r2SCAN+rVV10 gives a Ru atom (bonded to 6 C, and to 2 Ru and 2 Al of the surface) of intact adsorbed RuCp2 on bare, unpassivated (110) RuAl (adsorbed at an areal density of 1.00/nm²) (remark: partly dissociated, with a bond stretched by over 18%; at best metastable, as a reacted form is lower) a shortest Ru–C bond of 2.14 Å, a longest Ru-C bond distance of 2.35 Å, a shortest bond length Ru-Ru (to the surface) of 2.44 Å, a longest bond length Ru-Ru (to the surface) of 3.23 Å, a shortest Ru–Al bond length to the surface of 2.55 Å and a maximum bond length r_max(Ru–Al_surf) of 2.60 Å. r2SCAN with semicore states gives an O atom (bonded to 4 Zn at 1.89 to 1.98 Å) in amorphous oxide of In and Zn in the atomic ratio 1:5 (quenched structure 3, no defects) (remark: such values missed their lab check; a learned potential made the glass) a nuclear quadrupole coupling constant C_Q of ¹⁷O of -1.25 MHz. TASK predicts that an interstitial Fe defect in the near-interface region of model 2 of the SiO2/Si(001) stack (depth 1.5 Å in Si (interface 1), bonded to 4 O in charge state +2 and to 6 Si in charge state -2) (remark: one site in one model; one charge is only metastable; includes a wider rearrangement of the stack; its rebonding leaves an atom further out short of a bond; the defect moves or rebonds away from this site) has an energy of the -1/-2 charge transition level above the valence-band maximum of silicon of 1.78 eV. r2SCAN+rVV10 on r2SCAN geometries gives interstitial Co in amorphous Zr2Al2O7 (ε_F = E_g/2, referenced to the VBM) (remark: not checked against measurements; a learned potential made the glass) a thermodynamically stable charge state of 2 e. LAK on r2SCAN geometries gives the 24 In atoms in amorphous oxide of In and Ga in the atomic ratio 1:2 (quenched structure 6, no defects) (remark: such values missed their lab check, which had only other elements; a learned potential made the glass) a mean absolute C_Q(¹¹⁵In) (all sites) of 209 MHz, a site-averaged magnitude of the ¹¹⁵In NMR quadrupolar coupling C_Q (9 sites with 5 O in the first coordination shell) of 253 MHz and a site-averaged magnitude of the ¹¹⁵In NMR quadrupolar coupling C_Q (14 sites with 6 O in the first coordination shell) of 191 MHz. r²SCAN gives Sb migration by the vacancy mechanism in TiSi2 (Fddd) (on Si's site, paired with a vacancy of Si, axes a < b < c) a Bader charge on Sb at the saddle point of -0.58 e, a μ(Sb) at the transition state of 0 μB, a relaxation volume at the saddle point of 13.0 Å^3, a nearest antimony-titanium distance at the transition state of 2.62 Å and a nearest antimony-silicon distance at the transition state of 2.67 Å. r²SCAN gives the W_Hf-H_i associate in hafnium zirconium oxide (HfZrO4) (Pc) (net magnetization 1 μB (q = 0), 2 μB (q = -1), metastable geometry for q = 0) (remark: the host also self-traps holes; such energies were too low in their lab check) a vertical optical emission energy, defect to valence band, charge -1 before capture of 2.22 eV and a vertical photoionization energy for hole emission from charge state 0 of 4.22 eV. TASK predicts that interstitial H near the interface of orthorhombic HfO2(100) on amorphous Al2O3 (0.2 Å into the amorphous Al2O3 from interface 1, bonded to 1 O at charge +1, bonded to 2 Al at charge -1) (remark: one site in one model; the H stays a proton, with its electrons on the stack's own atoms; its depth differs with its charge; the same calculation in HSE06 missed its lab check) has a U_eff (q = 0) of -3.42 eV. PBEsol on HSE06 geometries predicts that the Ga_Zr-Ge_Zr associate in m-ZrO2 (charge 0, spin 1/2, about C1 symmetry, nucleus: Zr with 7 O at 2.09 to 2.25 Å, 3.36 Å from the atom with the most spin) (remark: a lower, rearranged state exists; the isotropic part is numerically unsure by about 3 MHz; the isotropic part lacks core polarization) has an a_iso(⁹¹Zr) of 5.13 MHz. rev-vdW-DF2 predicts that the reaction CH3OH* → CH3* + OH* on Ru(10-15) precovered with 1.2 dmbd per nm² (1.69 nm² cell, dmbd: 2,3-dimethylbutadiene) has a breaking C-O bond distance at the TS of 2.01 Å, an imaginary frequency of the transition state (magnitude, rigid slab) of 573 1/cm, a net Bader charge of the adsorbate at the transition state of -0.30 e and a zero-point energy correction to the forward activation energy of -0.18 eV. r2SCAN+rVV10 predicts that Zr(NEtMe)4 adsorbed on a free monolayer of WS2 (molecularly adsorbed at 0.72 per nm²) (remark: not checked against measurements) has an adsorption energy (negative if bound) of -0.87 eV. RPBE on rescaled r2SCAN geometries predicts that one bromine atom captured by a single vacancy in Cu (Fm-3m) (vacancies in thermal equilibrium, HBr and H2 partial pressures of 1 bar each, neglecting compound formation) (remark: not checked against measurements) has a log10 of the equilibrium concentration of dissolved Br in atoms per host atom at 100 °C of -41.2, a log10 of the equilibrium concentration of dissolved Br in atoms per host atom at 400 °C of -24.8 and a log10 of the equilibrium concentration of dissolved Br in atoms per host atom at 800 °C of -17.2. B2GP-PLYP-D3(BJ)//ωB97X-D3(BJ) gives the gas-phase dissociative ionization e⁻ + CrCpF → CrCp⁺ + F + 2 e⁻ (remark: not checked against measurements) a 0 K thermochemical limit for the reaction of 11.91 eV. RPBE//rev-vdW-DF2 gives the SiHCl3* → SiHCl2* + Cl* step on a NiSi(111) slab with Ni/Si termination and 1.3 iPr-amd per nm² already adsorbed (1.54 nm² cell, iPr-amd: N,N'-diisopropylacetamidinate) (remark: not checked against measurements) a reaction energy for separately adsorbed reactants and products of -0.75 eV. HSE gives a Si vacancy with added 3 H near the interface of pseudomorphic Si0.75Ge0.25 on Si(001) (z = 3.4 Å into Si0.75Ge0.25, with z = 0 at interface 1) (remark: one site in one model; this method missed its lab check) an isotropic hyperfine coupling constant A_iso of the 29Si nucleus with the most spin density, charge state 0 of -280.0 MHz. rev-vdW-DF2 predicts that a bilayer of GaSe-type GaInTe2 (Te-Ga-In-Te from the bottom) on GaSe-type GaInTe2 (Te-In-Ga-Te from the bottom) in AbbA CbbC stacking (sites lettered from the bottom, anions in capitals) (remark: not checked against measurements) has a rigid-layer shear mode frequency of 15.0 1/cm and a layer-breathing mode (LBM) frequency for rigid layers of 19.6 1/cm. PBEsol on HSE06 geometries gives the Al_Hf-Nb_Hf associate in monoclinic HfO2 (P2_1/c) (charge -1, spin 1/2, about C1 symmetry, nucleus: O with 1 Nb at 2.02 Å and 2 Hf at 2.08 to 2.12 Å, 2.02 Å from the atom with the most spin) an isotropic ¹⁷O HFCC of 3.98 MHz, a ¹⁷O dipolar hyperfine coupling T (A∥ = a_iso + 2T) of -3.45 MHz, an e²qQ/h for ¹⁷O of -1.22 MHz and a Voronoi spin population of the atom of 0.029 electrons. HSE predicts that Br_O in bixbyite In2O3 (Ia-3) (charge +2, spin 1/2, about C1 symmetry, nucleus: O with 4 In at 2.12 to 2.25 Å, 2.69 Å from the atom with the most spin) has an isotropic ¹⁷O HFCC of -7.41 MHz, a ¹⁷O dipolar hyperfine coupling T (A∥ = a_iso + 2T) of -10.4 MHz, an e²qQ/h for ¹⁷O of -2.16 MHz, an electric field gradient asymmetry parameter of 0.51, a Voronoi spin population of the atom of 0.057 electrons and a PAW-sphere s spin population of the atom of 0.001 electrons. PBEsol on rescaled r2SCAN geometries predicts that a free-standing [100] nanowire (d = 0.47 nm) of intermetallic Al3Zr (I4/mmm) (D023, Al3Zr per 4-atom repeat) (remark: not checked against measurements) has an excess energy with respect to bulk at 0 K of 1.933 eV/atom and an energy relative to bulk, normalised to the nominal surface area (T = 0 K) of 2.12 J m⁻². HSE gives an O atom (bonded to 1 H at 0.99 Å, 1 Al at 1.79 Å and 1 Ga at 2.04 Å; bonded to the added H; 0.8 Å into the amorphous InGa3Zn2O8 from the interface) at interstitial H (charge +1; 1.6 Å into the amorphous InGa3Zn2O8 from the interface) in a stack of amorphous Al2O3 film on amorphous InGa3Zn2O8 (remark: one small model of the interface) an IAO atomic charge of oxygen in the electronic ground state of -0.77 e. r²SCAN gives an O atom (bonded to 3 Ga; 3.80 Å from the defect) at an O vacancy with one H 2.2 Å away (charge -1; as H on metal; the missing O was bonded to 3 Ga; the metals nearest to the vacant site are Ga at 1.5 Å, Ga at 1.6 Å, Ga at 2.2 Å, In at 3.2 Å and Ga at 3.4 Å) in amorphous oxide of In and Ga in the atomic ratio 1:5 (remark: such values missed their lab check; a learned potential made the glass; metals trap two of the electrons, and in HSE06 such forms are almost never as stable as charge +1) a nuclear quadrupole coupling constant C_Q of ¹⁷O of -5.38 MHz and a quadrupolar asymmetry parameter η_Q of 0.89. r2SCAN with half a core hole gives an O atom (neighbours Zn at 1.93 Å (which has 4 O), Ga at 1.95 Å (4 O), Zn at 2.07 Å (4 O), Zn at 2.16 Å (4 O)) in amorphous oxide of Ga and Zn in the atomic ratio 1:1 (undefected host, quenched structure no. 8, broadening width 1 eV, energies corrected to reproduce the experimental peak in ZnO) (remark: not checked against measurements; a learned potential made the glass) a σ_abs at the only O K-edge peak of 1.45 Mb. r2SCAN ΔSCF on r2SCAN+rVV10 geometries predicts that a C atom (bonded to 3 H and Si; one of 2 alike) of intact adsorbed SiMe2(NMe2)2 on bare, unpassivated (110) InP (adsorbed at an areal density of 0.68/nm²) (remark: its lab check passed, but had no case like this) has a C 1s core-level binding energy (CLBE, from the surface's pre-adsorption vacuum level, aligned to one measured peak) of 289.47 eV. r2SCAN ΔSCF predicts that the Cl_Te-P_Te associate in zinc blende CdTe (charge 0, atom: P with 4 Cd at 2.47 to 2.53 Å, part of the defect) (remark: such values missed their lab check, which had only other elements) has a ΔE_B(P 2p) relative to P_Te (q = -1) of 0.35 eV, an initial-state component of the P 2p XPS chemical shift, referenced to phosphorus substituting for tellurium in the -1 charge state of 0.34 eV and a final-state relaxation contribution to the P 2p BE shift (reference: P on the Te sublattice at charge -1) of 0.01 eV. RPBE//rev-vdW-DF2 predicts that adsorbed SiH3Cl on Si-terminated Mo3Si(110) carrying 8.9 pre-adsorbed Cl per nm² (lateral cell area: 1.35 nm²) (remark: the same calculation in rev-vdW-DF2 missed its lab check on clean surfaces) has an adsorption energy E_ads (negative = bound) of 0.08 eV. HSE gives S on N's site next to a vacancy of Ga in wurtzite GaN (P63mc) (charge 0, spin 1, about C1 symmetry, nucleus: Ga with 4 N at 1.93 to 1.97 Å, 1.93 Å from the atom with the most spin) (remark: the isotropic part lacks core polarization) a gallium-69 hyperfine parameter along the principal axis of weakest coupling of -46.9 MHz, an intermediate-magnitude principal value of the ⁶⁹Ga hyperfine tensor of -48.0 MHz and a ⁶⁹Ga principal hyperfine coupling constant (largest in magnitude) of -48.3 MHz. RPBE//r2SCAN+rVV10 gives the reaction H2S(g) → SH* + H* (dissociative adsorption; SH goes to the Ga atom and H to the P atom) at the two atoms of one dimer (bare Ga and bare P) on clean GaP(001)-2×4 mixed-dimer model (lateral cell size 2.36 nm²) (remark: r2SCAN+rVV10 missed its lab check on barriers) an E_a (from the adsorbed state) of 0.33 eV, an E_TS relative to the separated reactants of 0.14 eV and a reverse barrier height of 0.96 eV. PBEsol on HSE06 geometries predicts that Tc_C in C (Fd-3m) (charge 0, spin 1/2, about D2d symmetry, nucleus: C with 4 C at 1.50 to 1.56 Å, 2.59 Å from the atom with the most spin, mean of 8 alike) has an A_iso(¹³C) of 9.00 MHz, a dipolar ¹³C hyperfine coupling constant T (A∥ = a_iso + 2T) of 1.42 MHz and a Voronoi spin population of the atom of 0.007 electrons. r2SCAN-D4//ωB97X-D3(BJ) predicts that the gas-phase dissociation ZrCl3(NiPr2) → ZrCl2(NiPr2) + Cl (remark: not checked against measurements) has a bond dissociation energy D_0 of 5.11 eV. r²SCAN predicts that Nb_Zr in zirconium boride (ZrB2) (P6/mmm) has a partial charge on niobium from Bader analysis of 1.35 e, a magnetic moment on the Nb atom of 0 μB, a defect relaxation volume of -3.5 Å^3, a shortest Nb-B interatomic distance of 2.53 Å and a shortest Nb-Zr interatomic distance of 3.16 Å. r²SCAN gives an O atom (bonded to 3 Ga; 2.70 Å from the defect) at an O vacancy holding two H (charge +2; as one H on metal and a hydroxyl; the missing O was bonded to 3 Ga; nearest metals Ga at 1.8 Å, Ga at 2.0 Å, Ga at 2.2 Å, Ga at 3.1 Å and Zn at 3.6 Å) in amorphous oxide of Ga and Zn in the atomic ratio 5:1 (remark: not checked against measurements; a learned potential made the glass; without the cell's charged background, about 0.2 eV higher per unit of positive charge; with the core hole its sign may differ) an O 1s binding energy shift without final-state effects, relative to the O average in the defect-free film of 0.28 eV and an initial-state contribution to the O 1s binding energy shift, referenced to the same atom with no defect present of 0.29 eV. DLPNO-CCSD(T)/CBS//B3LYP-D4 plus ωB97M-V/SMD solvation predicts that the aqueous reaction H2O + H10Si5 (SMILES [SiH2]1[SiH2][SiH2][SiH2][SiH2]1) → SiH2(OH)(SiH2SiH2SiH2SiH3) (solutes in molecular (undissociated) form, 1 M in pure water, implicit solvation only) (remark: checked against only a few measurements) has a change in Gibbs energy on reaction at 25 °C of -44.7 kJ/mol.